Calculations on tetragonal rubidium aluminum hydride (Rb2AlH5) (space group #123) (in the Cs2AlH5 lattice) with HSE06 (remark: without LO-TO splitting) yield a top zone-centre optical mode of 1465 cm⁻¹.